First-principles data

## WSSe monolayer (S side down) contacted by TaSe<sub>2</sub>
r2SCAN+rVV10 with HSE06 band edges results
remark: this method failed a lab check: a barrier's change between two contacts, against spectra
electron Schottky barrier: 1.381 eV
hole Schottky barrier: 0.549 eV

## Mg<sub>2</sub>PN<sub>3</sub>(100) contacted by MnPd(101)
r2SCAN+rVV10 with HSE06 band edges results
remark: this method failed a lab check: a barrier's change between two metals on one substrate
electron Schottky barrier: 3.29 eV
hole Schottky barrier: 1.86 eV

## scheelite-type LiYF<sub>4</sub>(101)–Al<sub>3</sub>Sc(111) interface
r2SCAN+rVV10 with HSE06 band edges results
electron Schottky barrier: 3.28 eV

## monolayer GeS on Sn(100)
r2SCAN+rVV10 with HSE06 band edges results
remark: this method failed a lab check: a barrier's change between two contacts, against spectra
electron Schottky barrier: 1.077 eV
hole Schottky barrier: 1.323 eV

## monolayer MoSSe (Se side down) on ZrSiSe
r2SCAN+rVV10 with HSE06 band edges results
remark: this method failed a lab check: a barrier's change between two contacts, against spectra
electron Schottky barrier: 1.321 eV
hole Schottky barrier: 0.626 eV

## RhTe on Si(001)
r2SCAN with HSE06 band edges results
remark: this method failed its lab check
electron Schottky barrier: 0.60 eV
hole Schottky barrier: 0.52 eV

## a-Y<sub>0.9</sub>Al<sub>0.1</sub>O<sub>1.5</sub> in contact with Si
r2SCAN with hybrid band edges results
remark: a learned potential made the glass; this method failed its lab check
band offset CBM(Y<sub>0.9</sub>Al<sub>0.1</sub>O<sub>1.5</sub>) − CBM(Si): 1.835 eV
band offset VBM(Si) − VBM(Y<sub>0.9</sub>Al<sub>0.1</sub>O<sub>1.5</sub>): 2.892 eV

## Fe2B on ZnO(0001)
r2SCAN with HSE06 band edges results
remark: this method failed its lab check
electron Schottky barrier: 0.06 eV
hole Schottky barrier: 2.43 eV

## Sb in place of Si at the interface of CoSi2(001) on Si(001), sevenfold, 1.69×10¹⁴ per cm²
HSE06 results
remark: a nearly equal site gives another shift; an idealized interface; the same calculation in r2SCAN failed its lab check
n-type Schottky barrier Φ<sub>Bn</sub>: 0.64 eV
Schottky barrier height for holes: 0.51 eV

## Ga<sub>2</sub>O<sub>3</sub>(01−12) (corundum type)–Ag(111) interface
r2SCAN+rVV10 with HSE06 band edges results
electron Schottky barrier: 1.23 eV

## X1 oxyorthosilicate-type La<sub>2</sub>SiO<sub>5</sub>(−101)–Cd(0001) interface
r2SCAN+rVV10 with HSE06 band edges results
electron Schottky barrier: 2.58 eV

## Ni<sub>3</sub>Al/AlGaN<sub>2</sub>(10-10) metal-semiconductor junction
r2SCAN with HSE06 band edges results
remark: this method failed its lab check
electron Schottky barrier: 2.11 eV
hole Schottky barrier: 2.07 eV

## HfNi<sub>2</sub>Ga/CdZnTe<sub>2</sub>(110) metal-semiconductor junction
r2SCAN with HSE06 band edges results
remark: this method failed its lab check
electron Schottky barrier: 0.62 eV
hole Schottky barrier: 0.86 eV

## Cu<sub>2</sub>O(110) contacted by YMg(110)
r2SCAN+rVV10 with HSE06 band edges results
remark: this method failed a lab check: a barrier's change between two metals on one substrate
electron Schottky barrier: 0.36 eV
hole Schottky barrier: 1.60 eV

## a-PrO<sub>0.91</sub>N<sub>0.39</sub> in contact with Si
r2SCAN with hybrid band edges results
remark: a learned potential made the glass; this method failed its lab check; 4f levels left out
band offset CBM(Pr<sub>1</sub>O<sub>0.91</sub>N<sub>0.39</sub>) − CBM(Si): 0.699 eV
band offset VBM(Si) − VBM(Pr<sub>1</sub>O<sub>0.91</sub>N<sub>0.39</sub>): 1.082 eV

## Ag<sub>2</sub>GeO<sub>3</sub>(011) contacted by MoP(10-11)
r2SCAN+rVV10 with HSE06 band edges results
remark: this method failed a lab check: a barrier's change between two metals on one substrate
electron Schottky barrier: -0.23 eV
hole Schottky barrier: 1.47 eV